DFT results

Formula, Symmetry, Case, Functional, Result
BiCuIrO6, "Pc, #7", -, r2SCAN, valence-band separation E_v1 − E_v2 within the VBM spin channel 0.00 eV
Hf2TiPd4Sb4, Pm, 121Sb Mössbauer spectrum, r2SCAN, site-averaged isomer shift δ_IS (rel. to InSb) 1.75 mm/s